Calculated properties

formula	symmetry	system	method	remark	result
OH-terminated α-cristobalite SiO₂(101) with 4.9 OH nm⁻² as single silanols	-	reaction O-W(NtBu)2(NMe2)* + H2 → O-WH(NtBu)2* + HNMe2 (co-reactant's ligand exchange; following O-H* + W(NtBu)2(NMe2)2 → O-W(NtBu)2(NMe2)* + HNMe2; the grafted W is bonded to one O of the surface), periodic cell with a 1.63 nm² cross section	r²SCAN+rVV10	-	saddle-point distance R(H···N) of the bond formed in the reaction 1.48 Å; saddle-point distance R(W···H) of the bond formed in the reaction 1.92 Å; H-H distance at the transition state (a bond that the reaction breaks) 0.94 Å; saddle-point distance R(W···N) of the bond broken in the reaction 2.10 Å; lower limit on νi of the TS imaginary mode 1056 cm^-1
gas-phase reaction Ru(C2H5)Cp(CO)2 + Si(OH)(OSiH3)3 → Ru(OSi(OSiH3)3)Cp(CO)2 + C2H6	-	second reactant: a molecular model of a lone silanol; surface modeled: silica	ωB97X-D3(BJ)	-	entropy change of the reaction at 298 K and 1 bar -60.1 J/(mol K); ΔZPE_rxn 0.5 kJ mol⁻¹
monoclinic ZrO2	P21/c	Rh on Zr's site, charge 0, spin 1/2, about C1 symmetry, nucleus: Rh with 6 O at 1.90 to 2.21 Å, part of the defect and with the most spin	PBEsol on HSE06 geometries	-	spin-up minus spin-down electron count in the atom's Voronoi cell 0.590 electrons
gaseous SiOF(OH)	-	name: fluoro(hydroxo)oxosilicon	G0W0@ωB97X-D3(BJ)//ωB97X-D3(BJ)	-	ionization energy of occupied level 1, counted from the highest, degenerate levels grouped 11.8 eV; ionization energy of occupied level 2, counted from the highest, degenerate levels grouped 12.0 eV; ionization energy of occupied level 3, counted from the highest, degenerate levels grouped 13.4 eV; ionization energy of occupied level 4, counted from the highest, degenerate levels grouped 14.8 eV; ionization energy of occupied level 5, counted from the highest, degenerate levels grouped 16.0 eV; ionization energy of occupied level 6, counted from the highest, degenerate levels grouped 17.1 eV
clean rutile GeO₂ (110) surface	-	ordered monolayer of the carboxylic acid C19H38O2 (R-COOH → RCOO* + H*, R = octadecyl, H* on a surface anion), areal density 4.2 nm⁻², 3-molecule supercell	optB88-vdW on rev-vdW-DF2 geometries	not checked against measurements; sensitive to the slab's thickness	SAM formation energy per molecule vs the unfunctionalized surface and gas-phase precursor (negative if exothermic) -3.88 eV
wurtzite AlN	#186	Si–Ga defect pair (Si_Al–Ga_Al), q = -1, point group Cs	DFT-r2SCAN	-	shortest defect bond length d_Si-N from a single-k-point calculation in the 72-site supercell 1.692 Å; net spin magnetic moment 0 Bohr magnetons
bare anatase TiO2(101)	-	F atom (bonded to Xe) of intact adsorbed XeF2, coverage 0.86 per nm²	r²SCAN on r²SCAN+rVV10 geometries	at best metastable, as a reacted form is lower; less sure, as electrons probably drifted into a level that the hole pulls down	q_Bader(F) with the core hole (hole charge included) 0.05 e; Bader electron gain ΔN of the adsorbate in response to core ionization (overestimates the transferred charge) 0.33
TaN	#189	In diffusing by the vacancy mechanism, Ta-site substitutional–vacancy pair, vacancy also on the Ta site	DFT-r2SCAN	not checked against measurements; may not be converged with the cell's size	binding energy of the solute–vacancy pair (positive values mean binding) -0.30 eV
glassy CaMgSi₂O₆	-	one H2O molecule, static structure, most stable location in one simulation box, center-to-nearest-atom distance in undisturbed glass: 2.38 Å, shortest contact: H···O 1.68 Å	r²SCAN+rVV10	a learned potential made the glass; bonds of the glass change; for the intact gas, which may also react with the glass	total Bader charge of the molecule -0.04 e; largest bond distance within the molecule 0.998 Å; displacement of the most displaced atom of the amorphous host 0.50 Å; glass deformation energy E_def 0.22 eV
hydroxylated m-HfO₂(001) (7.6 bridging OH nm⁻²)	-	reaction O-H* + Si2Cl6 → O-Si(SiCl3)Cl2* + HCl (first ligand exchange; SiCl3 = trichlorosilyl), 1.06 nm² slab cell	RPBE//r²SCAN+rVV10	r2SCAN+rVV10 missed its lab check on barriers; a higher saddle may lie on the way; a lower path may exist	reaction barrier, largest energy increase from a minimum to a saddle 1.65 eV; ΔETS with reactants at infinite separation as reference 1.90 eV
(0001) face of ruthenium with 25% of its hcp hollows filled by oxygen in a 2×2 superstructure	-	C atom (in C4H11NSi; bonded to 3 H and C; 3.3 Å above the adsorbate-free surface's top heavy atom) of reacted SiH3(NEt2) (split into C4H11NSi (on O and Ru) and 2 × H (on Ru)), coverage = 0.99/nm2	r²SCAN on r²SCAN+rVV10 geometries	other products may be lower	Bader charge on C in the ground state 0.03 e
diamond-cubic Ge	Fd-3m	As on Ge's site next to S on Ge's site, in its lowest form at each charge	DFT-HSE06	-	formation energy relative to the unstrained crystal at -1.5% hydrostatic volume strain, charge +1, Fermi energy at the valence band edge 27 meV; formation energy relative to the unstrained crystal at +1.5% hydrostatic volume strain, charge +1, Fermi energy at the valence band edge -30 meV; strain-induced change in formation energy of the defect in charge state +1 with the Fermi level at the valence band maximum, most favourable orientation, (001) biaxial strain of -2% 120 meV; strain-induced change in formation energy of the defect in charge state +1 with the Fermi level at the valence band maximum, most favourable orientation, (001) biaxial strain of +2% 102 meV; formation enthalpy change of the defect in charge state +1 with uniaxial loading along [110] to -1% strain, preferred orientation, Fermi energy at the valence-band edge 26 meV; formation enthalpy change of the defect in charge state +1 with uniaxial loading along [110] to +1% strain, preferred orientation, Fermi energy at the valence-band edge -24 meV
hydrogen loss from adsorbed SiH₃CH₃ (SiH₃CH₃* → SiH₂CH₃* + H*) on the Si-terminated C54-TiSi₂(111) slab carrying 4.4 preadsorbed CH₃CH(CH₃)O/nm²	-	simulation cell of 1.36 nm² in the surface plane	harmonic transition-state theory on r²SCAN+rVV10//rev-vdW-DF2	the same calculation in rev-vdW-DF2 missed its lab check on clean surfaces' barriers; the surface itself rearranges; the layer rearranges into a lower form than its reference; an adsorbed state may be short-lived; the layer has a lower arrangement that the search missed; the saddle has no imaginary mode on a rigid slab; counts from the reactant's rearranged layer; the top may be too high, as its layer is in a higher form than the reactant's; the search may have missed a lower arrangement of the layer; may be too fast, as any rise to the separated fragments isn't counted; a reactant or product has no intact minimum	log10 of the forward rate coefficient in s⁻¹ at 200 °C -2.7; log10 of the forward rate coefficient in s⁻¹ at 300 °C -0.6; log10 of the forward rate coefficient in s⁻¹ at 400 °C 0.9
amorphous indium-gallium oxide (1:2 In:Ga)	-	O atom (bonded to 2 In and 1 Ga; 3.31 Å from the defect) at an O vacancy holding one H (charge -1; as H on metal; the missing O was bonded to 2 In and 1 Ga; nearest metals In at 1.9 Å, In at 1.9 Å, Ga at 1.9 Å, In at 3.3 Å and Ga at 3.5 Å)	LAK on r²SCAN geometries	such values missed their lab check; a learned potential made the glass; metals trap two of the electrons, and in HSE06 such forms are almost never as stable as charge +1	oxygen-17 quadrupolar coupling C_Q 5.52 MHz
amorphous gallium-zinc oxide (1:2 Ga:Zn)	-	O atom (bonded to 4 Zn at 1.92 to 2.10 Å), defect-free, melt-quenched sample 5	LAK on r²SCAN geometries	such values missed their lab check; a learned potential made the glass	oxygen-17 quadrupolar coupling C_Q 2.52 MHz
RhAl	Pm-3m	Pt on Al's site, rich limits set by the pure elements or spontaneous vacancies, ignoring other compounds	RPBE on r²SCAN geometries	not checked against measurements	solution energy of Pt under Rh-rich conditions, relative to bulk Pt 0.14 eV; solution energy of Pt under Al-rich conditions, relative to bulk Pt 1.73 eV